Computed values

zinc-blende SiGe in F-43m, Hg on Si's site, an ordered alloy, charge +1, spin 3/2, about Td symmetry, nucleus: Hg with 4 Ge at 2.59 to 2.60 Å, part of the defect and with the most spin | DFT-HSE06 (remark: the ground state is unsure; probably depends on the cell's size; sensitive to the k-mesh; the isotropic part lacks core polarization) | isotropic hyperfine constant a_iso of mercury-199: -484 MHz | anisotropic ¹⁹⁹Hg hyperfine constant b (A∥ = a + 2b): 0.00 MHz
MgO, Hg on the Mg site (Hg_{Mg}), charge +2, spin 1, about Oh symmetry, nucleus: Hg with 6 O at 2.15 to 2.16 Å, part of the defect and with the most spin | DFT-HSE06 (remark: the isotropic part lacks core polarization) | isotropic hyperfine constant a_iso of mercury-199: -1660 MHz | anisotropic ¹⁹⁹Hg hyperfine constant b (A∥ = a + 2b): 0.00 MHz